DFT results

Within py-sc-fermi, on r2SCAN+rVV10's energies with HSE06's band edges, AgAuSc2O4 [R-3m] (put: acceptor, on: anion, density: 19, kelvin: 700, level: hse06-edges) (remark: for the dopant alone) is found to have a log₁₀(p/cm⁻³) at 700 K of 18.6 and a Fermi level position above the valence band edge at 700 K of 0.30 eV.
SnBa₄O₆ [R-3c, #167] (put: acceptor, on: cation, density: 19, kelvin: 700, level: hse06-edges) was studied in py-sc-fermi, on r2SCAN's energies with HSE06's band edges, where its log₁₀(p/cm⁻³) at 700 K equals 13.1 and its Fermi level position above the valence band edge at 700 K equals 1.00 eV.
Within py-sc-fermi, on r2SCAN's energies with HSE06's band edges, V₈BaO₂₁ [P-1, #2] (remark: perhaps far too low) is found to have a log₁₀(p/cm⁻³) at 700 K of 3.4.